{"compound": "low-density non-crystalline InGaZnO₄ (mass density 4.75 g/cm³)", "system": "O atom (neighbours Ga at 1.77 Å (which has 4 O), Zn at 1.94 Å (4 O), Zn at 1.96 Å (3 O)), defect-free, quenched sample 7, 1 eV broadening, energy scale calibrated to ZnO's measured peak", "method": "r²SCAN with a full core hole", "remark": "such values missed their lab check; a learned potential made the glass", "O K-edge absorption onset at a cross section of 0.25 Mb [eV]": 531.79, "O K-edge XAS centroid (528–548 eV) [eV]": 538.49, "X-ray absorption peak energy E_p (O K edge, 1st of 3 peaks) [eV]": 533.9, "E_peak (O K-edge XAS, 2nd of 3 peaks) [eV]": 536.9, "oxygen K-edge NEXAFS peak position (3rd peak out of 3) [eV]": 539.0}